Simulation summary

At the rev-vdW-DF2 level, acac adsorbed on Ni/Si-terminated NiSi(010) (axes b < a < c) (acac: acetylacetonate) shows a Bader net charge Q_ads of -2.19 e, a work-function difference between the surface with and without the adsorbate, one adsorbate per 1.16 nm² of -0.50 eV and a top harmonic vibrational frequency of the adsorbed species of 3033 cm-1.